Calculations on PtSb2S4 (P2_1/m) with r2SCAN+rVV10 yield a theoretical direct gap Eg^dir of 0.25 eV.
Calculations on chromium ruthenium oxide (CrRuO4) (C2/m) with r2SCAN+U yield a net spin moment of 0.06 μB/atom.
Calculations on Sn2GeO6 (P4_222) with r2SCAN+rVV10 yield a calculated density of 5.95 g cm⁻³ and a cohesive energy of 4.85 eV atom⁻¹.
Calculations on Ca3Ti3Cu4 (Pmmn) with r2SCAN yield a formation energy of 0.00 eV atom⁻¹.
With r2SCAN+U+rVV10, we obtain for infinite-layer SrCuO2 a calculated density of 5.83 g cm⁻³ and an energy above the lowest-energy combination of other phases of 0 meV/atom. As measured, SrCuO2 (Cmcm) has a density of 5.32 g/cm³ (single crystal, X-ray density).
Calculations on AgCo2O4 (P2/c) with HSE06 yield a formation energy of -0.91 eV atom⁻¹.
With r2SCAN, we obtain for a (211)-oriented surface of Ti2MnCo intermetallic (Fm-3m) a work function of 3.69 eV.
Calculations on Ti2MnFeRuCu (P4/nmm) with r2SCAN (remark: the magnetic order is undecided) yield a net spin moment of 0.00 μB/atom.
Calculations on PtIn2GeS5 (P2_1/m) (nonmagnetic calculation) with r2SCAN+rVV10 yield a theoretical direct gap Eg^dir of 0.93 eV.
With r2SCAN, we obtain for Zn3BN3 (I-43m) a net spin moment of 0.00 μB/atom.
With r2SCAN+U, we obtain for copper iron rhodium oxide (Cu3FeRh4O9) (P-6m2) (remark: the magnetic order is undecided) a maximum local magnetic moment of 3.71 μB and a μ0M of 0.10 T.
Calculations on potassium indium sulfide (KIn5S8) (C2/m) with r2SCAN yield a shear modulus of 19 GPa and a Young's modulus E of 49 GPa.